DFT results

CsCa4AsO3 (#187)
functional: PBE0@PBE
calculated Eg^dir: 3.332 eV